(101) surface of α-cristobalite SiO2 with 4.9 Q³ silanols/nm², band of the bend of OH bonded to Si (mixed with the Si-O stretch of OH bonded to Si; motion of the slab's own bonds; 2 modes per cell) at the reacting site before the step Ru(chd)(CO)3 → Ru(chd)(CO)2* + CO (chd = 1,3-cyclohexadiene), cell area 1.6 nm²; r2SCAN+rVV10 (remark: such values missed their lab check in r2SCAN+rVV10); intensity-weighted mean harmonic frequency 982 1/cm
polar orthorhombic hafnia (space group Pca2_1, orthorhombic), defect pair of a nitrogen-on-oxygen substitution and a magnesium-on-hafnium substitution (N_O–Mg_Hf), charge +2, at a 3-fold site of O, C1 symmetry, local vibrational mode: the highest of 2; HSE06 at r2SCAN's lattice (remark: its lab check passed, but had no case like this); harmonic wavenumber ν̃ 1208 1/cm
β-Si3N4(0001) with 6.0 NH2 and 6.0 NH per nm², band of the symmetric N-H stretch of weakly hydrogen-bonded NH2 bonded to Si (2 modes per cell) at the reacting site after the step N-H* + HfI4 → N-HfI3* + HI, 1.5 nm² cell; r2SCAN+rVV10 (remark: such values missed their lab check in r2SCAN+rVV10; the product may have lower forms); intensity-weighted mean harmonic frequency 3459 1/cm; harmonic wavenumber after deuteration (H → D) 2508 1/cm
(001) face of silicon (2×1 structure, rest of the surface covered with H), band of the bend of GeH bonded to three Si (2 modes per cell) at the reacting site after the step H2O(g) → OH* + H* (at the two atoms of one dimer (bare Si and bare Ge)), cell area 2.4 nm²; PBEsol (remark: the product may have lower forms); intensity-weighted mean harmonic frequency 536 1/cm
diamond-cubic germanium (space group Fd-3m, cubic), defect pair of interstitial oxygen and interstitial fluorine (O_i–F_i), at the measured lattice, charge -1, Cs symmetry, local vibrational mode: the highest of 2, an asymmetric Ge-O-Ge stretch; PBEsol (remark: the cell may be too small); harmonic mode frequency ω (64-site supercell, Brillouin zone sampled at one point) 774 1/cm